Computed values

ordered Hf$_{0.25}$Zr$_{1.75}$S (space group Cmc2$_1$) (far pair) was studied in TPSS, where its electronic DOS in a window of about ±0.4 eV centered on the Fermi energy equals 0.528 states/eV per atom.

Within r²SCAN+SOC, a neutral vacant palladium site (Va$_{\mathrm{Pd}}$) in BaPd$_2$Al$_5$ (space group Immm) (32-atom cell) is found to have an electronic DOS in a window of about ±0.4 eV centered on the Fermi energy of 0.342 states/eV per atom.

the Ta$_3$As(110) surface (space group I-4) (14.5 Å film) was studied in GAM, where its electron work function equals 3.60 eV.

Within PET-OMat-S (machine-learned potential), magnesium-site tantalum (Ta$_{\mathrm{Mg}}$) in pyrite-type magnesium peroxide (1 in 8) is found to have an energy of substitution of -1.20 eV.

the Hf$_2$Rh$_2$Au(101) surface (space group P4/mbm) (10.3 Å film) was studied in HSE12, where its calculated band gap equals 0.00 eV.

A neutral phosphorus-on-boron antisite defect (P$_{\mathrm{B}}$) in wurtzite boron phosphide (36-atom cell, B-rich) was studied in DFT-PBEsol, where its E$_{form}$ equals 4.38 eV.

Sc3Ni7B2 (space group C2/m) was studied in DFT (r2SCAN), where its electronic DOS in a window of about ±0.4 eV centered on the Fermi energy equals 0.544 states/eV per atom.

Arsenic-site phosphorus (P$_{\mathrm{As}}$) (8-fold site) in CaRh$_4$As$_3$ (space group P4/mmm) (1 in 12) was studied in DFT-PBEsol, where its energy of substitution equals -0.74 eV.